DFT results

## TlSrPSe₄ (space group P2₁/m)
r²SCAN+rVV10 results
energy above the hull (EAH): 6 meV/atom
cohesion energy: 3.58 eV per atom
mass per unit volume: 5.34 g cm⁻³
formation enthalpy with spin-orbit coupling: -0.897 eV per atom

## C₁₄H₁₄Cl₂N₂O₄Zn (space group C2/c)
r²SCAN+rVV10 results
mean N Bader volume: 12.7 Å³
mean H Bader volume: 4.9 Å³
mean Zn Bader volume: 11.9 Å³
mean C Bader volume: 10.0 Å³
mean O Bader volume: 18.1 Å³
mean Cl Bader volume: 31.2 Å³